Within r²SCAN, ZrTaGaC in P63mc, No. 186 is found to have a density of 9.525 g/cm³ and a mean distance to the nearest neighbour of 2.376 Å. Within r²SCAN, PbNa2GeO4 in I222 is found to have a density of 5.806 g/cm³, a mean distance to the nearest neighbour of 2.012 Å, a lattice constant a of 5.751 Å, a lattice constant b of 5.752 Å, a lattice constant c of 6.740 Å and a mean distance from the Na site to its 4 nearest neighbours of 2.220 Å. Within r²SCAN, Ga3As2Sb in P-3m1, No. 164 is found to have a density of 6.479 g/cm³, a mean distance to the nearest neighbour of 2.666 Å, a lattice constant a of 3.808 Å, a lattice constant c of 9.812 Å and a mean distance from the Ga site to its 6 nearest neighbours of 2.747 Å. Within GGA-PBEsol, MgLa2FeS6 in R-3 is found to have a density of 4.664 g/cm³, a mean distance to the nearest neighbour of 2.409 Å, a lattice constant a of 6.827 Å, a lattice constant c of 14.56 Å and a mean distance from the S site to its 2 nearest neighbours of 2.388 Å. FeTe in P63/mmc, No. 194 was studied in r²SCAN, where its density equals 7.627 g/cm³, its mean distance to the nearest neighbour equals 2.658 Å, its lattice constant a equals 4.254 Å, its lattice constant c equals 5.098 Å and its mean distance from the Fe site to its 6 nearest neighbours equals 2.694 Å. Experimentally, it has a = 3.8, c = 5.65 Å (NiAs type, composition may deviate from nominal). Experimentally, FeTe (tetragonal, P4/nmm) has a density of 6.8 g/cm³ (298 K). Within r²SCAN, PbCuAsS4 in I-4 (I-4 order with 33% unlike pairs) is found to have a density of 4.780 g/cm³, a mean distance to the nearest neighbour of 2.324 Å, a lattice constant a of 6.611 Å and a lattice constant c of 22.60 Å. LaNiRuIn2 in P4/nmm, No. 129 was studied in r²SCAN, where its density equals 8.198 g/cm³, its mean distance to the nearest neighbour equals 2.680 Å, its lattice constant a equals 4.723 Å, its lattice constant c equals 9.592 Å and its mean distance from the In site to its first shell of neighbours equals 2.617 Å. Within GGA-PBEsol, TiNbAu8Ag2 in P4/mmm is found to have a density of 15.92 g/cm³, a mean distance to the nearest neighbour of 2.835 Å, a lattice constant a of 2.898 Å, a lattice constant c of 23.99 Å and a mean distance from the Ti site to its 12 nearest neighbours of 2.816 Å. Co3Pt5 in P4/mmm, No. 123 was studied in GGA-PBEsol, where its density equals 17.76 g/cm³, its mean distance to the nearest neighbour equals 2.596 Å, its lattice constant a equals 2.690 Å and its mean distance from the Pt site to its 12 nearest neighbours equals 2.695 Å. Within r²SCAN, ZnIn2 in Fm-3m is found to have a density of 7.002 g/cm³, a mean distance to the nearest neighbour of 2.832 Å, a lattice constant a of 6.541 Å and a mean distance from the Zn site to its 8 nearest neighbours of 2.832 Å. MgNi2TaO6 in R3, No. 146 was studied in r²SCAN, where its density equals 6.842 g/cm³, its mean distance to the nearest neighbour equals 1.966 Å, its lattice constant a equals 5.043 Å, its lattice constant c equals 13.84 Å and its mean distance from the Ni site to its 6 nearest neighbours equals 2.014 Å. Within r²SCAN, Cr2Co8In5Ga in I4/mmm, No. 139 is found to have a density of 9.243 g/cm³, a mean distance to the nearest neighbour of 2.570 Å, a lattice constant a of 4.231 Å, a lattice constant c of 24.48 Å and a mean distance from the Cr site to its 8 nearest neighbours of 2.485 Å. Within r²SCAN, TiCo6Ge5 in Cmmm, No. 65 is found to have a density of 8.673 g/cm³, a mean distance to the nearest neighbour of 2.486 Å, a lattice constant a of 4.079 Å, a lattice constant b of 12.46 Å, a lattice constant c of 5.762 Å and a mean distance from the Ge site to its 8 nearest neighbours of 2.509 Å. YCoZn4 in F-43m was studied in r²SCAN, where its density equals 7.452 g/cm³, its mean distance to the nearest neighbour equals 2.653 Å, its lattice constant a equals 7.146 Å and its mean distance from the Co site to its 16 nearest neighbours equals 2.993 Å. Within GGA-PBEsol, SnSe in F-43m, No. 216 is found to have a density of 4.446 g/cm³, a mean distance to the nearest neighbour of 2.884 Å, a lattice constant a of 6.659 Å and a shortest distance from Sn to another atom of 2.884 Å. Experimentally, SnSe (Pnma) has a density of 6.13 g/cm³. Within r²SCAN, Sn5S2SeTe2 in I4mm is found to have a density of 5.639 g/cm³, a mean distance to the nearest neighbour of 2.811 Å, a lattice constant a of 4.320 Å, a lattice constant c of 31.30 Å and a mean distance from the Sn site to its first shell of neighbours of 3.015 Å. Within GGA-PBEsol, antifluorite Li2Se in Fm-3m is found to have a density of 2.936 g/cm³, a mean distance to the nearest neighbour of 2.574 Å, a lattice constant a of 5.945 Å and a mean distance from the Se site to its 8 nearest neighbours of 2.574 Å. When it is measured, the density is 2.83 g/cm³ (fluorite, X-ray) and a = 6.005 Å (antifluorite). Within GGA-PBEsol, Ta6CuC3S6 in C2/m, No. 12 is found to have a density of 9.600 g/cm³, a mean distance to the nearest neighbour of 2.304 Å, a lattice constant a of 5.666 Å, a lattice constant b of 9.815 Å, a lattice constant c of 8.775 Å and a β of the conventional cell of 102.4 °. Ru5RhCo10 in C222 was studied in GGA-PBEsol, where its density equals 10.96 g/cm³, its mean distance to the nearest neighbour equals 2.481 Å, its lattice constant a equals 5.033 Å, its lattice constant b equals 14.33 Å, its lattice constant c equals 5.033 Å and its mean distance from the Ru site to its 12 nearest neighbours equals 2.526 Å. C3H7SbO2 in P-1, No. 2 was studied in r2SCAN+D3(BJ), where its density equals 2.165 g/cm³, its mean distance to the nearest neighbour equals 1.268 Å, its lattice constant a equals 5.544 Å, its lattice constant b equals 7.562 Å, its lattice constant c equals 7.654 Å and its mean distance from the Sb site to its 2 nearest neighbours equals 1.706 Å. SrAs2Se3S in P1, No. 1 (P1-type order, 41% pairs of dissimilar atoms) was studied in r²SCAN, where its density equals 4.131 g/cm³, its mean distance to the nearest neighbour equals 2.412 Å, its lattice constant a equals 7.046 Å, its lattice constant b equals 7.525 Å and its lattice constant c equals 8.465 Å. PtCu2Al in P4/mmm, No. 123 was studied in r²SCAN, where its density equals 11.14 g/cm³, its mean distance to the nearest neighbour equals 2.591 Å, its lattice constant a equals 3.664 Å, its lattice constant c equals 3.876 Å and its mean distance from the Pt site to its 12 nearest neighbours equals 2.642 Å. CuCoAl in P-62m, No. 189 was studied in GGA-PBEsol, where its density equals 7.000 g/cm³, its mean distance to the nearest neighbour equals 2.457 Å, its lattice constant a equals 6.879 Å, its lattice constant c equals 2.596 Å and its mean distance from the Cu site to its 13 nearest neighbours equals 2.603 Å. Within r²SCAN, Mn6FeInO2 in Fm-3m (-3.6% biaxial strain in the (001) plane) is found to have a density of 6.689 g/cm³, a mean distance to the nearest neighbour of 2.167 Å, a shortest distance from In to its first shell of neighbours of 2.794 Å, a longest distance from In to its first shell of neighbours of 2.895 Å and a strain normal to the (001) plane of 3.208 %.